DFT results

compound, system, theory, remark, log₁₀ P (gas pressure P in bar) at 25 °C, log₁₀ P (gas pressure P in bar) at 100 °C, log₁₀ P (gas pressure P in bar) at 400 °C
additional S atom in a-TaN, "mean over configurations, site fraction ½ on the most stable site, ideal triplet S2 gas reservoir", PBEsol on rescaled r²SCAN geometries, "not checked against measurements; the glass itself settled at a site, which makes this unsure; a most stable site has a host atom moved to another place, and a lower one may have been missed; a cell of the glass isn't fully settled; a learned potential made the glass", -64.8, -49.7, -23.2
additional H atom in a-Ti47N33O20, "average over structural realizations, fractional occupancy 0.5 at the lowest-energy site, at equilibrium in an ideal H2 atmosphere", PBEsol on rescaled r²SCAN geometries, not checked against measurements; a learned potential made the glass, -13.1, -9.1, -1.9
an extra O atom in amorphous Ni55W45, "mean over cells, most stable site half filled in equilibrium with ideal triplet O2 gas", r2SCAN, "not checked against measurements; the glass itself settled at a site, which makes this unsure; a cell of the glass isn't fully settled; a most stable site has a host atom moved to another place, and a lower one may have been missed; a learned potential made the glass", -70.9, -54.8, -26.3
additional Ar atom in a-Ti35Al15N50, "mean over cells, most stable site half filled in equilibrium with ideal Ar gas", PBEsol on rescaled r²SCAN geometries, "not checked against measurements; a site's energy may be too low, if the glass itself settled; a cell of the glass isn't fully settled; a most stable site has a host atom moved to another place, and a lower one may have been missed; the glass itself settled at a site, which makes this unsure; a learned potential made the glass", 41.1, 34.2, 21.9
additional Br atom in a-WN, "average over structural realizations, fractional occupancy 0.5 at the lowest-energy site, at equilibrium in an ideal Br2 atmosphere", RPBE on rescaled r²SCAN geometries, "not checked against measurements; a site's energy may be too low, if the glass itself settled; a most stable site has a host atom moved to another place, and a lower one may have been missed; the glass itself settled at a site, which makes this unsure; a learned potential made the glass", 40.5, 34.3, 23.1